Calculated properties

formula & theory & unrelaxed work of separation [J/m²] & spacing [Å] & work function of the contact [eV] & change of vacuum level on adding the sheet [eV] \\
\hline
monolayer arsenene on AuAl2(111) & r²SCAN+rVV10 & 0.727 & 2.53 & 4.49 & -0.222 \\
Au(111)/SnS$_{2}$ monolayer & r²SCAN+rVV10 & 0.582 & 2.57 & 5.27 & -0.138 \\